First-principles data

SevenNet-0 (machine-learned potential) gives tetragonal Zn$_{2}$SiSe$_{4}$ in I$\bar{4}$2d an E$_{f}$ of -0.49 eV per atom. HSE06 predicts that Na3CrO4 in I-42m (remark: doubtful: it includes the strain energy of another functional's geometry) has an E$_{f}$ of -1.79 eV per atom. PBEsol gives K₂PRb in Pm-3m, no. 221 an E$_{f}$ of 0.00 eV per atom. OFR2 gives Ti3ZnN2 in P63/mmc (remark: doubtful: it includes the strain energy of another functional's geometry) an E$_{f}$ of -1.43 eV per atom. r2SCAN predicts that Mg7S5Se2 in R-3m has an E$_{f}$ of -1.61 eV per atom. RPA@r2SCAN predicts that tetragonal Zr$_{3}$MoC$_{4}$ in I4/mmm has an E$_{f}$ of -0.72 eV per atom. AM05 predicts that CaCuZn2Se4 in I-42m (remark: doubtful: it includes the strain energy of another functional's geometry) has an E$_{f}$ of -0.69 eV per atom. rev-vdW-DF2 predicts that hexagonal titanium ditelluride in P6$_{3}$mc has an E$_{f}$ of -0.71 eV per atom. Measurements on TiTe2 (P-3m1) find a formation enthalpy of -50.9 kcal/mol. BLYP gives tetragonal Hf$_{5}$Ru$_{4}$Co in P4/mmm (remark: doubtful: it includes the strain energy of another functional's geometry) an E$_{f}$ of -0.69 eV per atom. rMS-RPBEl gives FeGaO4 in P21/c (remark: not the ground state; doubtful: it includes the strain energy of another functional's geometry) an E$_{f}$ of -1.12 eV per atom. LDA predicts that cubic K$_{2}$LiRhF$_{6}$ in Fm$\bar{3}$m has an E$_{f}$ of -2.60 eV per atom. HSE06+D3(BJ) gives trigonal V$_{3}$Se$_{2}$Te$_{4}$ in P3m1 (FM state) (remark: doubtful: it includes the strain energy of another functional's geometry) an E$_{f}$ of -0.51 eV per atom. SCAN+rVV10 gives tetragonal W$_{2}$Ru in I4/mmm an E$_{f}$ of 0.25 eV per atom. PET-OMat-S (machine-learned potential) predicts that La2NiSi3 in P-62m has an E$_{f}$ of -0.64 eV per atom. PBEsol gives monoclinic Ca$_{3}$La$_{6}$BC$_{2}$Ga$_{3}$ in C2/m an E$_{f}$ of -0.11 eV per atom. HSE06 gives rhombohedral La$_{4}$CuAg$_{2}$In in R$\bar{3}$m (remark: doubtful: it includes the strain energy of another functional's geometry) an E$_{f}$ of -0.34 eV per atom. r2SCAN+D3(BJ) gives monoclinic Hf$_{2}$Zr$_{2}$Se$_{7}$Te in Cm an E$_{f}$ of -1.49 eV per atom. RPA@r2SCAN predicts that rhombohedral Mg$_{2}$AgO$_{6}$Br in R3 has an E$_{f}$ of -0.84 eV per atom. PBEsol predicts that monoclinic Ag$_{4}$PbGeSe$_{2}$Te$_{4}$ in Cm has an E$_{f}$ of -0.06 eV per atom. r2SCAN predicts that tetragonal Sr$_{2}$Ti$_{2}$Bi$_{2}$OF$_{2}$ in I4/mmm has an E$_{f}$ of -2.35 eV per atom. SevenNet-l3i5+D3(BJ) (machine-learned potential) gives C4H12Cl2CuN20 in P4nc an E$_{f}$ of -0.11 eV per atom. MACE-MPA-0+D3(BJ) (machine-learned potential) predicts that monoclinic LaAuSe$_{2}$ in Pc has an E$_{f}$ of -1.16 eV per atom. WC predicts that triclinic BaLi$_{2}$SiS$_{3}$Se in P1 (remark: doubtful: it includes the strain energy of another functional's geometry) has an E$_{f}$ of -1.38 eV per atom. r2SCAN predicts that monoclinic HfSTe in P2/m (remark: doubtful: it includes the strain energy of another functional's geometry) has an E$_{f}$ of -1.39 eV per atom. HSE06 predicts that cubic MgMo$_{5}$Se$_{8}$ in F$\bar{4}$3m (remark: doubtful: it includes the strain energy of another functional's geometry) has an E$_{f}$ of -0.35 eV per atom. PBEsol gives trigonal Pt$_{7}$Ni$_{2}$ in P$\bar{3}$1m (FM state) an E$_{f}$ of -0.03 eV per atom. LDA gives monoclinic Sr$_{2}$Ca$_{2}$Ga$_{3}$GeN$_{4}$ in Pm (remark: doubtful: it includes the strain energy of another functional's geometry) an E$_{f}$ of -1.06 eV per atom. SevenNet-l3i5 (machine-learned potential) gives trigonal Sr$_{3}$Cu$_{2}$Zn$_{2}$As$_{4}$ in P$\bar{3}$m1 an E$_{f}$ of -0.75 eV per atom. RPA@PBEsol predicts that tetragonal TaCo$_{2}$In in P4/mmm (remark: doubtful: it includes the strain energy of another functional's geometry) has an E$_{f}$ of -0.09 eV per atom. r2SCAN gives orthorhombic LuRu$_{2}$GaC in Cmcm (remark: doubtful: it includes the strain energy of another functional's geometry) an E$_{f}$ of -0.45 eV per atom. PET-OMat-S+D3(BJ) (machine-learned potential) gives triclinic Mg$_{2}$SiGeP$_{2}$As$_{2}$ in P1 (P1 configuration, 50% heteroatomic pairs) an E$_{f}$ of -0.29 eV per atom. TPSS predicts that ScTiO3 in Pmn21 (remark: doubtful: it includes the strain energy of another functional's geometry) has an E$_{f}$ of -3.21 eV per atom.